Simulation summary

With r2SCAN+rVV10, we obtain for a neutral Pd vacancy in MnPdO4 [P21/c] (36-atom cell) (remark: doubtful: the moment doesn't fit the electron count, so bands are partly filled on this k-mesh) a net spin moment of the cell of 0.850 μB and a largest spin moment on one atom of 2.478 μB.